| crystal | system | method | remark | result |
|---|---|---|---|---|
| clean (0001) facet of Ru | reaction SiH(NMe2)3 → Si(NMe2)3* + H* (SiH(NMe2)3 = tris(dimethylamino)silane) at a full inhibitor layer of (dimethylamino)trimethylsilane (bound by SiMe3(NMe2) → SiC5H14N* + ½ H2; 1.9 per nm²), less one molecule per cell,, surface cell area 1.57 nm² | r2SCAN+rVV10 | not checked against measurements | reaction energy before product desorption, relative to the separated reactants -2.22 eV |
| F–Si bond scission of SiF* to F* + Si* over Mo(111) | - | r2SCAN+rVV10//rev-vdW-DF2 | not checked against measurements | reaction energy for separately adsorbed reactants and products -0.52 eV |
| methylated amorphous SiO2 with 2.8 Si-CH3/nm² and 1.4 OH/nm² (model of SiOCH) | reaction O-H* + Ru(EtCp)(NC4H4) → O-Ru(EtCp)* + pyrrole (Ru(EtCp)(NC4H4) = (ethylcyclopentadienyl)(pyrrolyl)ruthenium) at a full inhibitor layer of (dimethylamino)trimethylsilane (bound by SiMe3(NMe2) + H* → SiC3H9* + C2H7N; 0.7 per nm²), surface cell area 1.45 nm² | r2SCAN+rVV10 | not checked against measurements; one patch of a glass that a learned potential made; the slab may have a lower form | reaction energy before product desorption, relative to the separated reactants 0.46 eV; overall reaction energy, separated reactants to separated products 1.48 eV |